Calculated properties

K3Ag3SbAs (space group R3m, No. 160), at a pressure of 1.5 GPa / GW (G₀W₀@HSE06) / calculated Eg: 1.86 eV
BaNbB4 (space group P6/mmm, No. 191), constrained to the CaNbB4 lattice / HSE03 / calculated Eg: 0.00 eV
SnVMoS6 (space group P3m1, No. 156) / r²SCAN+SOC / calculated Eg: 0.00 eV
2H-NbS2 / optPBE-vdW / volume per atom: 20.4 Å³/atom
A15 Mo3Sn / PET-OMat-S (machine-learned potential) / volume per atom: 16.6 Å³/atom
ordered Mg0.25Cd0.5Hg0.25Te (space group P3m1, No. 156), P3m1 atomic arrangement with 10% mixed pairs / PBEsol / formation enthalpy: -0.43 eV atom⁻¹
BeCu3S4 (space group P-43m, No. 215) / r²SCAN / formation enthalpy: -0.51 eV atom⁻¹
C2H3P (space group Cmc21), at 3 GPa / vdW-DF-C09 / calculated lowest direct bandgap: 2.173 eV
LaTiAl2O6 (space group P-3m1, No. 164) / r²SCAN / density of states within about 0.2 eV of the Fermi energy: 0.342 states/eV per atom / electron spin polarization in an energy window around EF: 99.96 % / maximum site-projected spin moment: 0.905 Bohr magnetons
MgCdZnSe3 (space group P63mc, No. 186) / BLYP / volume per atom: 27.8 Å³/atom
V2Cu (space group Fmmm), +2.4% biaxial strain in the (001) plane, other dimensions held / WC / average vF: 3.190 10⁵ m/s / strain-induced change in total energy: 17.33 meV/atom / mean in-plane stress σ∥ (positive = tensile): 8.520 GPa
WMo3VC5 (space group Amm2, No. 38) / r²SCAN / density of states within about 0.2 eV of the Fermi energy: 0.379 states/eV per atom
YRu3AlP (space group P-6m2, No. 187) / PET-OMat-S (machine-learned potential) / lowest zone-center optical phonon frequency (negative if imaginary): 56.54 1/cm
Co2Pd2Cu (space group I4mm, No. 107) / PET-OMat-S (machine-learned potential) / lowest zone-center optical phonon frequency (negative if imaginary): 97.92 1/cm
Cd5ZnSSe5 (space group P3m1, No. 156) / evGW@r²SCAN / calculated lowest direct bandgap: 1.773 eV
Nb2WS2Se4 (space group P3m1, No. 156) / HSE06+D3(BJ) (remark: doubtful: it includes the strain energy of another functional's geometry) / formation enthalpy: -0.89 eV atom⁻¹